Simulation summary

compound & symmetry & theory & result \\
\hline
Ag$_{2}$BaO$_{3}$ & Pmmn, No. 59 & r²SCAN & interband ε$_{2}$ at 0.5 eV 7.6; interband ε$_{2}$ at 0.75 eV 5.9; interband ε$_{2}$ at 1 eV 0.59; interband ε$_{2}$ at 1.25 eV 0.14; interband ε$_{2}$ at 1.5 eV 1.5; interband ε$_{2}$ at 2 eV 1.3 \\
SrRhBi3 & Pmn21 & r²SCAN+rVV10 & interband ε$_{2}$ at 0.5 eV 54; interband ε$_{2}$ at 0.75 eV 37; interband ε$_{2}$ at 1 eV 28; interband ε$_{2}$ at 1.25 eV 24; interband ε$_{2}$ at 1.5 eV 24; interband ε$_{2}$ at 2 eV 20 \\
Hf2Ni3Sn2 & R3m & r²SCAN & interband ε$_{2}$ at 3 eV 13; interband ε$_{2}$ at 5 eV 13 \\
AuCu$_{3}$Sn$_{4}$Sr$_{2}$ & P$\bar{4}$m2, No. 115 & r²SCAN & interband ε$_{2}$ at 0.5 eV 54; interband ε$_{2}$ at 0.75 eV 35; interband ε$_{2}$ at 1 eV 18; interband ε$_{2}$ at 1.25 eV 23; interband ε$_{2}$ at 1.5 eV 15; interband ε$_{2}$ at 2 eV 8.5 \\
GaGeMo & P3$_{2}$12, No. 153 & r²SCAN & interband ε$_{2}$ at 0.5 eV 23; interband ε$_{2}$ at 0.75 eV 16; interband ε$_{2}$ at 1 eV 18; interband ε$_{2}$ at 1.25 eV 16; interband ε$_{2}$ at 1.5 eV 18; interband ε$_{2}$ at 2 eV 18 \\
Y4IrCu3 & Pmm2 & r²SCAN & interband ε$_{2}$ at 3 eV 9.2; interband ε$_{2}$ at 5 eV 5.5 \\
Al$_{2}$MnNi & P4/mmm, No. 123 & r²SCAN & interband ε$_{2}$ at 3 eV 13; interband ε$_{2}$ at 5 eV 9.2 \\
Ag$_{4}$Ca$_{5}$Rh & P4/mmm, No. 123 & r²SCAN & interband ε$_{2}$ at 3 eV 3.5; interband ε$_{2}$ at 5 eV 3.6 \\
BaPd2SnSe4 & I-42m & r²SCAN+rVV10 & interband ε$_{2}$ at 0.5 eV 30; interband ε$_{2}$ at 0.75 eV 18; interband ε$_{2}$ at 1 eV 11; interband ε$_{2}$ at 1.25 eV 11; interband ε$_{2}$ at 1.5 eV 11; interband ε$_{2}$ at 2 eV 7.0 \\
NbGe & Cmcm & r²SCAN & interband ε$_{2}$ at 3 eV 16; interband ε$_{2}$ at 5 eV 13 \\
Ag$_{2}$Au$_{4}$Zn$_{3}$ & C2/m, No. 12 & r²SCAN & interband ε$_{2}$ at 0.5 eV 71; interband ε$_{2}$ at 0.75 eV 60; interband ε$_{2}$ at 1 eV 41; interband ε$_{2}$ at 1.25 eV 26; interband ε$_{2}$ at 1.5 eV 13; interband ε$_{2}$ at 2 eV 7.2 \\
Au$_{6}$Cu$_{2}$Zn & C2/m, No. 12 & r²SCAN & interband ε$_{2}$ at 3 eV 8.0; interband ε$_{2}$ at 5 eV 4.9 \\
Co$_{2}$GeSiY & I4mm, No. 107 & r²SCAN & interband ε$_{2}$ at 3 eV 15; interband ε$_{2}$ at 5 eV 7.8 \\
AlAu$_{4}$Sc$_{2}$Zn & R$\bar{3}$m, No. 166 & r²SCAN & interband ε$_{2}$ at 3 eV 10; interband ε$_{2}$ at 5 eV 9.1 \\
Ir$_{2}$Mg$_{5}$Rh & Pbam, No. 55 & r²SCAN & interband ε$_{2}$ at 0.5 eV 76; interband ε$_{2}$ at 0.75 eV 71; interband ε$_{2}$ at 1 eV 48; interband ε$_{2}$ at 1.25 eV 39; interband ε$_{2}$ at 1.5 eV 27; interband ε$_{2}$ at 2 eV 19 \\
ZrTiMoCu & F-43m & r²SCAN & interband ε$_{2}$ at 3 eV 20; interband ε$_{2}$ at 5 eV 9.9 \\
Ir$_{2}$NiSc$_{4}$Zn & R$\bar{3}$m, No. 166 & r²SCAN & interband ε$_{2}$ at 3 eV 8.7; interband ε$_{2}$ at 5 eV 11 \\
Ga$_{3}$Y$_{2}$Zn & Imm2, No. 44 & r²SCAN & interband ε$_{2}$ at 0.5 eV 43; interband ε$_{2}$ at 0.75 eV 19; interband ε$_{2}$ at 1 eV 16; interband ε$_{2}$ at 1.25 eV 15; interband ε$_{2}$ at 1.5 eV 20; interband ε$_{2}$ at 2 eV 14 \\
Fe$_{2}$IrPd & P4/mmm, No. 123 & r²SCAN & interband ε$_{2}$ at 3 eV 20; interband ε$_{2}$ at 5 eV 6.6 \\
Ag$_{2}$AlCa$_{5}$ & I4/mcm, No. 140 & r²SCAN & interband ε$_{2}$ at 3 eV 2.6; interband ε$_{2}$ at 5 eV 3.7 \\
CoCu$_{2}$Ni & R3m, No. 160 & r²SCAN & interband ε$_{2}$ at 0.5 eV 53; interband ε$_{2}$ at 0.75 eV 38; interband ε$_{2}$ at 1 eV 38; interband ε$_{2}$ at 1.25 eV 27; interband ε$_{2}$ at 1.5 eV 25; interband ε$_{2}$ at 2 eV 17 \\
ThSi (thorium monosilicide) & Pnma, No. 62 & r²SCAN & interband ε$_{2}$ at 3 eV 15; interband ε$_{2}$ at 5 eV 8.3 \\
BCl$_{5}$Y$_{4}$ & C2/m, No. 12 & r²SCAN+rVV10 & interband ε$_{2}$ at 3 eV 3.0; interband ε$_{2}$ at 5 eV 2.5 \\
MoRh$_{6}$V & P4/mmm, No. 123 & r²SCAN & interband ε$_{2}$ at 3 eV 25; interband ε$_{2}$ at 5 eV 5.7 \\
V7Mo3Cr2 & I4/mmm & r²SCAN & interband ε$_{2}$ at 0.5 eV 112; interband ε$_{2}$ at 0.75 eV 53; interband ε$_{2}$ at 1 eV 42; interband ε$_{2}$ at 1.25 eV 30; interband ε$_{2}$ at 1.5 eV 27; interband ε$_{2}$ at 2 eV 29 \\
CTe$_{2}$Y$_{3}$ & Immm, No. 71 & r²SCAN+rVV10 & interband ε$_{2}$ at 0.5 eV 2.5; interband ε$_{2}$ at 0.75 eV 3.9; interband ε$_{2}$ at 1 eV 0.46; interband ε$_{2}$ at 1.25 eV 0.55; interband ε$_{2}$ at 1.5 eV 1.1; interband ε$_{2}$ at 2 eV 4.7 \\
La$_{4}$NiTe$_{3}$ & Cmmm, No. 65 & r²SCAN+rVV10 & interband ε$_{2}$ at 0.5 eV 33; interband ε$_{2}$ at 0.75 eV 21; interband ε$_{2}$ at 1 eV 12; interband ε$_{2}$ at 1.25 eV 8.0; interband ε$_{2}$ at 1.5 eV 6.5; interband ε$_{2}$ at 2 eV 7.0 \\
AlLa$_{2}$Pd$_{4}$Sn$_{3}$ & P$\bar{4}$m2, No. 115 & r²SCAN & interband ε$_{2}$ at 3 eV 6.5; interband ε$_{2}$ at 5 eV 6.6 \\
Ir$_{4}$La$_{2}$Sb$_{3}$Zn & P$\bar{4}$m2, No. 115 & r²SCAN & interband ε$_{2}$ at 0.5 eV 35; interband ε$_{2}$ at 0.75 eV 31; interband ε$_{2}$ at 1 eV 24; interband ε$_{2}$ at 1.25 eV 23; interband ε$_{2}$ at 1.5 eV 21; interband ε$_{2}$ at 2 eV 16 \\
Sc6FeGe2 & P-62m & r²SCAN & interband ε$_{2}$ at 0.5 eV 24; interband ε$_{2}$ at 0.75 eV 40; interband ε$_{2}$ at 1 eV 41; interband ε$_{2}$ at 1.25 eV 32; interband ε$_{2}$ at 1.5 eV 26; interband ε$_{2}$ at 2 eV 13 \\
CaLaRh$_{2}$ & P4/mmm, No. 123 & r²SCAN & interband ε$_{2}$ at 3 eV 11; interband ε$_{2}$ at 5 eV 7.7 \\
Sc2CoAuC & P4/mmm & r²SCAN & interband ε$_{2}$ at 0.5 eV 58; interband ε$_{2}$ at 0.75 eV 38; interband ε$_{2}$ at 1 eV 25; interband ε$_{2}$ at 1.25 eV 18; interband ε$_{2}$ at 1.5 eV 13; interband ε$_{2}$ at 2 eV 12 \\